DFT results

rev-vdW-DF2 predicts that SiH$_3$CH$_3$ adsorbed on Si-terminated RhSi(011) (MnP type, axes b < a < c) carrying 12.6 preadsorbed Si per nm² (surface cell area 1.58 nm²) (remark: the search may have missed a lower arrangement of the layer) has a r(C–H) within the adsorbate of 1.10 angstrom, a r(C–Si) within the adsorbate of 1.88 angstrom and a longest Si-H bond length in the adsorbate of 1.50 angstrom.